Calculated properties

Task: estimate the RPBE//rev-vdW-DF2 result for the reaction C2H4* → 2 CH2* on Si-terminated PtSi(011) (axes b < a < c) precovered with 15.8 Si per nm² (A = 1.58 nm²) (remark: the surface itself rearranges; the layer rearranges into a higher form than its reference, and a lower one may exist; the barrier may be too high, as the path starts above the reactants' lowest state; the search may have missed a lower arrangement of the layer).
Answer: activation energy (Ea) relative to the adsorbed reactant state 2.36 eV